DFT results

1. three-step CpMo(CO)2(NO)–NH3–H2 sequence for thermal ALD of Mo on Mo(110), doses: 10 Pa for 2 s then 100 Pa for 10 s then 100 Pa for 10 s, with 5 s purges: a mean-field microkinetic model on RPBE//rev-vdW-DF2 (worse than guessing on published processes) (remark: this model missed its lab check; the model has no sink for the precursor's carbon, so any that stays limits growth; no growth of Mo, with solid C favoured; that may be false, as this functional puts deposition too far uphill) net per-cycle Mo growth at 100 °C 0.00 atoms/nm², net per-cycle Mo growth at 200 °C 0.00 atoms/nm²
2. MoSi2 film grown by thermal ALD from sequential Mo(C6H6)2 and SiH4 exposures, in that order, on Si-terminated tetragonal-phase MoSi2(112), doses: 10 Pa for 2 s then 100 Pa for 10 s, with 5 s purges: a mean-field microkinetic model on r²SCAN+rVV10//rev-vdW-DF2 (worse than guessing on published processes) (remark: this model missed its lab check; the model has no sink for the precursor's carbon, so any that stays limits growth; saturation is unsure, as dense layers rebuild the surface; no growth of MoSi2, with solid SiC favoured; that may be false, as this functional puts deposition too far uphill; the lack of growth may be false, as a ligand can't leave in the model) net per-cycle Mo growth at 100 °C 0.00 atoms/nm², net per-cycle Si growth at 100 °C 0.00 atoms/nm²
3. thermal ALD process for Mo3Si with MoBr4 as the first precursor and Si3H8 as the second reactant on Si-terminated Mo3Si(110), doses: 10 Pa for 2 s then 100 Pa for 10 s, with 5 s purges: a mean-field microkinetic model on r²SCAN+rVV10//rev-vdW-DF2 (worse than guessing on published processes) (remark: this model missed its lab check; growth from the precursor alone may be false; some by-products' volatility is assumed; self-limited growth, off the film's composition; the amount may depend on the film's assumed reach) net per-cycle Mo growth at 300 °C 15 atoms/nm², net per-cycle Si growth at 300 °C 31 atoms/nm²